According to SevenNet-0 (machine-learned potential), the indium aluminum nitride InAlN2 in P3m1 has a volume per atom of 13.3 A^3/atom.
According to rev-vdW-DF2, a 2D slab of GeSb2Se2Te2 has an enthalpy of formation of -0.11 eV atom⁻¹.
At the r²SCAN+D3(BJ) level, the tantalum titanium vanadium oxide TaTiV2O8 in Cm shows a net magnetic moment μ of 0.25 Bohr magnetons per atom.
According to MACE-MPA-0 (machine-learned potential), Mg2Sn2GeO8 in C2/m has a lowest ω_opt(Γ) (< 0 if imaginary) of 71.88 cm-1.